DFT results

[DFT (r2SCAN)] SnZn₄Se₅ (space group No. 44), under biaxial strain of +0.5% in the (001) plane (remark: without LO-TO splitting): highest phonon wavenumber at q = 0 (without LO–TO splitting) = 222 1/cm